First-principles data

At the PET-OMat-S (machine-learned potential) level, Pt3Pd2 (I4/mmm) shows a c44 of 62.43 GPa, a polycrystalline Poisson's ratio ν (Hill average) of 0.406, a polycrystalline longitudinal sound velocity of 3.950 km/s, a polycrystalline transverse sound velocity of 1.575 km/s and a Debye temperature ΘD from the average sound velocity of 213.3 K. According to PET-OMat-S (machine-learned potential), Ag3S3Te (P21/m) has a volume per atom of 23.9 Å3/atom.